DFT results

Task: estimate the the bands' velocities (r2SCAN, with PBEsol's spin-orbit correction) result for Re2C (space group R3m) (spin-orbit: if heavy).
Answer: ωp (r2SCAN + SOC correction, if any) 5.81 eV

Q: What does the bands' velocities (r2SCAN, with PBEsol's spin-orbit correction) give for Sc3Bi2Te (space group I4/mmm)?
A: The ωp (r2SCAN + SOC correction, if any) is 3.41 eV.

Q: What does the bands' velocities (r2SCAN, with PBEsol's spin-orbit correction) give for BaInSn (space group P3m1) (spin-orbit: if heavy)?
A: The ωp (r2SCAN + SOC correction, if any) is 3.15 eV.

Q: What does the bands' velocities (r2SCAN, with PBEsol's spin-orbit correction) give for WNi9Ga2 (space group P4/mmm)?
A: The ωp (r2SCAN + SOC correction, if any) is 2.20 eV.

Task: estimate the the bands' velocities (r2SCAN, with PBEsol's spin-orbit correction) result for HfTiCN (space group R3m).
Answer: ωp (r2SCAN + SOC correction, if any) 6.16 eV

Q: What does the bands' velocities (r2SCAN, with PBEsol's spin-orbit correction) give for HfTaAlC (space group P-6m2)?
A: The ωp (r2SCAN + SOC correction, if any) is 3.44 eV.

Task: estimate the the bands' velocities (r2SCAN, with PBEsol's spin-orbit correction) result for Sc2NiPt (space group Fm-3m) (spin-orbit: if heavy).
Answer: ωp (r2SCAN + SOC correction, if any) 5.60 eV

Q: What does the bands' velocities (r2SCAN, with PBEsol's spin-orbit correction) give for BaPt2SnBi (space group P2_1/m)?
A: The ωp (r2SCAN + SOC correction, if any) is 2.91 eV.